Simulation summary

Within r2SCAN, O7 Sn11 Ti3 (P2<sub>1</sub>) (element: Sn) is found to have a span of ¹¹⁹Sn chemical isomer shifts among the tin sites of 0.39 mm/s and a ¹¹⁹Sn Mössbauer quadrupole splitting ΔE<sub>Q</sub> of 1.37 mm/s.